Simulation summary

1. a-InGaZnO4 at a low density of 5.24 g/cm³, Ga atom (with a share of the trapped electrons; neighbours O at 1.90, 1.91 and 2.06 Å; nearest metal Zn at 2.42 Å; 3.3 Å from the defect) at interstitial H (charge -1; as a hydroxyl; nearest metals Ga at 2.5 Å, Ga at 2.7 Å, In at 2.7 Å, Ga at 3.3 Å and Zn at 3.3 Å): DFT (r2SCAN) (remark: a learned potential made the glass; metals trap two of the electrons, and in HSE06 such forms are almost never as stable as charge +1; includes a lasting rearrangement of the glass) sphere-projected s population difference for the same atom (defective minus defect-free) 0.14